Computed values

pristine rutile GeO2(110), etch step *OH + *OH → *O + H2O(g) (H2O forming from OH and a neighbouring OH; once the site has reacted with 2 HCl), 1.07 nm² cell / rev-vdW-DF2//r²SCAN+rVV10 (remark: not checked against measurements; other bonds change too; sensitive to the slab's thickness; the initial surface may have a lower form) / reaction energy (to the separated products, at the best site found): 2.04 eV